{"formula": "monoclinic HfO2 (-111) surface after fluorination (18.3 × 10¹⁴ F atoms/cm²)", "case": "surface F atom (bonded to 2 Hf; 0.3 Å below the adsorbate-free surface's top heavy atom; one of 2 alike) beside intact adsorbed MgCp2, coverage 0.76 per nm²", "xc": "r²SCAN+rVV10", "remark": "the surface is metastable, as it has a lower form; partly dissociated, with a bond stretched by over 18%; a bond of the surface opens", "distance from F to its nearest bonded Hf neighbour [Å]": 1.94, "longest F–Hf bond [Å]": 2.56}